Simulation summary

[r²SCAN] Co2 La2 Mg3 (space group C2/m): largest spin magnetic moment in an atom-centered sphere = 1.54 Bohr magnetons
[r²SCAN] Al4 Ba2 Cu1 Ga3 (space group P-4m2): EFG tensor eigenvalue Vzz for Ba = -3.74 ×10²¹ V/m², Ba quadrupolar asymmetry parameter ηQ = 0.69, abs(CQ) for Ba = 21.3 MHz, highest nuclear quadrupole resonance frequency of barium = 11.5 MHz, EFG tensor eigenvalue Vzz for Cu = -2.28 ×10²¹ V/m², Cu quadrupolar asymmetry parameter ηQ = 0.00
[r²SCAN] Pd2 Si1 Y6 (space group P-62m): product of resistivity and electron mean free path along the least favourable axis = 67.3 ×10⁻¹⁶ Ω m²
[r²SCAN] Cu2 Nb8 O21 (space group C2/m): elastic modulus c11 = 323 GPa, elastic modulus c12 = 158 GPa, elastic modulus c13 = 186 GPa, elastic modulus c22 = 463 GPa, elastic modulus c23 = 100 GPa, elastic modulus c33 = 357 GPa
[r²SCAN+SOC] Cl1 S1 Sr1 Tl1 (space group R3m): valence-band spin-splitting energy = 0.00 meV, spin-orbit-induced spin splitting in the conduction band = 200 meV, spin-splitting coefficient α for conduction electrons = 0.63 eV Å
[r²SCAN] Al1 N1 Ti1 Y2 (space group P4/mmm): optical dielectric constant (real part, 633 nm) = 4.4, imaginary part of the dielectric function at 633 nm = 19
[r²SCAN+rVV10] Au1 Se1 Te2 (space group C2/m): ħω_p (intraband, unscreened) = 7.15 eV, lowest unscreened intraband plasma energy over electric-field directions = 5.51 eV, lowest plasmon energy = 17.29 eV, plasmonic quality factor −ε1/ε2 at 633 nm = 1.4, solar absorptance αs (opaque) = 19 %, light transmittance τv of a 10 nm layer = 20 %
[r²SCAN+rVV10] As3 Bi1 Se6 (space group P2_1/m): band gap pressure coefficient = 22.6 meV/GPa, calculated V(dE_g/dV) = -0.59 eV, calculated V(∂Eg^dir/∂V) = 0.16 eV, bulk modulus of elasticity = 26.2 GPa
[r²SCAN] Ac2 Cl2 O7 Ta2 (space group C2/m): number of 2p electrons per oxygen atom in filled states = 4.8, centre of gravity of the occupied O 2p states with respect to the top of the valence band = -2.11 eV, number of 3p electrons per chlorine atom in filled states = 5.3, centre of gravity of the occupied Cl 3p states with respect to the top of the valence band = -1.51 eV
[r²SCAN] S1 Sb1 Sc3 (space group C2/c): EFG tensor eigenvalue Vzz for Sb = 9.94 ×10²¹ V/m², Sb quadrupolar asymmetry parameter ηQ = 0.21, abs(CQ) for Sb = 130 MHz, highest nuclear quadrupole resonance frequency of antimony = 38.8 MHz
[r²SCAN] Pd8 Sn1 (space group I4/mmm), 119Sn nuclear gamma resonance (NGR) spectrum: Sn IS vs. CaSnO3 or SnO2 = 1.38 mm/s, Mössbauer quadrupole splitting of tin = -0.11 mm/s, EFG tensor eigenvalue Vzz for Sn = 1.29 ×10²¹ V/m², Sn quadrupolar asymmetry parameter ηQ = 0.00
[r²SCAN] Ce1 Pd1 Sn1 (space group Pnma): L* = 75, CIE a* = 0.00, CIELAB b* = 8, chroma in the CIE L*a*b* colour space = 8
[r²SCAN+rVV10] Ca6 Ce1 Te8 (space group Fm-3m): volume per atom = 33.8 Å^3/atom
[r²SCAN] NbVSi2As2 (space group P4mm): enthalpy of formation = -0.54 eV/atom
[r²SCAN] Pt4 Rh1 W1 (space group Pmmm): optical dielectric constant (real part, 633 nm) = -9.4, imaginary part of the dielectric function at 633 nm = 42
[r²SCAN+SOC] Cu2 Ge1 K2 S4 (space group P2/c): valence-band spin-splitting energy = 0.00 meV, linear-in-k valence-band spin-splitting parameter = 0.00 eV Å, spin-orbit-induced spin splitting in the conduction band = 0.00 meV, spin-splitting coefficient α for conduction electrons = 0.00 eV Å